{"formula": "CsZnIrCl6", "sg": "P312", "xc": "DFT-PBEsol", "C33 [GPa]": 27.24, "C44 [GPa]": 6.77, "νH": 0.315, "longitudinal acoustic velocity (polycrystalline average) [km s⁻¹]": 2.954, "vt (polycrystal) [km s⁻¹]": 1.537, "θD from elastic constants [K]": 166.7}
{"formula": "ordered Zr1.5Ti0.5CPb", "sg": "P3m1, no. 156", "xc": "DFT-r2SCAN", "C33 [GPa]": 223.4, "C44 [GPa]": 73.17, "νH": 0.244, "longitudinal acoustic velocity (polycrystalline average) [km s⁻¹]": 5.084, "vt (polycrystal) [km s⁻¹]": 2.959, "θD from elastic constants [K]": 373.6}
{"formula": "La2CoLiC", "sg": "P4/mmm, no. 123", "xc": "DFT-HSE06", "C33 [GPa]": 264.9, "C44 [GPa]": 22.50, "νH": 0.281, "longitudinal acoustic velocity (polycrystalline average) [km s⁻¹]": 4.858, "vt (polycrystal) [km s⁻¹]": 2.682, "θD from elastic constants [K]": 323.3}
{"formula": "FeRh2Ga3", "sg": "P4/mmm", "xc": "DFT-HSE06", "C33 [GPa]": 359.1, "C44 [GPa]": 102.4, "νH": 0.287, "longitudinal acoustic velocity (polycrystalline average) [km s⁻¹]": 5.880, "vt (polycrystal) [km s⁻¹]": 3.213, "θD from elastic constants [K]": 455.8}
{"formula": "Rb2CdGeTe4", "sg": "I-42m, no. 121", "xc": "DFT-r2SCAN", "C33 [GPa]": 50.68, "C44 [GPa]": 7.58, "νH": 0.272, "longitudinal acoustic velocity (polycrystalline average) [km s⁻¹]": 2.491, "vt (polycrystal) [km s⁻¹]": 1.394, "θD from elastic constants [K]": 139.6}
{"formula": "Mg2ZrPbO6", "sg": "R3, no. 146", "xc": "DFT-PBEsol", "C33 [GPa]": 209.2, "C44 [GPa]": 75.04, "νH": 0.279, "longitudinal acoustic velocity (polycrystalline average) [km s⁻¹]": 6.217, "vt (polycrystal) [km s⁻¹]": 3.443, "θD from elastic constants [K]": 502.1}
{"formula": "Zr6CSn", "sg": "R-3, no. 148", "xc": "DFT-r2SCAN", "C33 [GPa]": 193.8, "C44 [GPa]": 50.54, "νH": 0.293, "longitudinal acoustic velocity (polycrystalline average) [km s⁻¹]": 5.162, "vt (polycrystal) [km s⁻¹]": 2.795, "θD from elastic constants [K]": 336.4}
{"formula": "Os4Rh5", "sg": "I4/mmm, no. 139", "case": "on the lattice of Os4Pt5", "xc": "DFT-r2SCAN", "C33 [GPa]": 423.9, "C44 [GPa]": 193.6, "νH": 0.224, "longitudinal acoustic velocity (polycrystalline average) [km s⁻¹]": 5.321, "vt (polycrystal) [km s⁻¹]": 3.175, "θD from elastic constants [K]": 426.7}
{"formula": "Ag2SrO2", "sg": "P-3m1, no. 164", "case": "on the lattice of Na2SrO2", "xc": "DFT-PBEsol", "C33 [GPa]": 127.2, "C44 [GPa]": 47.15, "νH": 0.367, "longitudinal acoustic velocity (polycrystalline average) [km s⁻¹]": 4.545, "vt (polycrystal) [km s⁻¹]": 2.082, "θD from elastic constants [K]": 282.9}
{"formula": "HfRh4Cu2Si", "sg": "P4/mmm, no. 123", "xc": "DFT-PBEsol", "C33 [GPa]": 262.8, "C44 [GPa]": 121.4, "νH": 0.349, "longitudinal acoustic velocity (polycrystalline average) [km s⁻¹]": 5.352, "vt (polycrystal) [km s⁻¹]": 2.580, "θD from elastic constants [K]": 363.2}
{"formula": "Zr2NbMo3", "sg": "R-3m, no. 166", "xc": "DFT-r2SCAN", "C33 [GPa]": 268.0, "C44 [GPa]": 52.93, "νH": 0.353, "longitudinal acoustic velocity (polycrystalline average) [km s⁻¹]": 5.596, "vt (polycrystal) [km s⁻¹]": 2.670, "θD from elastic constants [K]": 336.8}
{"formula": "Y4ZrN5", "sg": "I4/m, no. 87", "xc": "DFT-PBEsol", "C33 [GPa]": 396.0, "C44 [GPa]": 132.3, "νH": 0.203, "longitudinal acoustic velocity (polycrystalline average) [km s⁻¹]": 7.755, "vt (polycrystal) [km s⁻¹]": 4.735, "θD from elastic constants [K]": 651.2}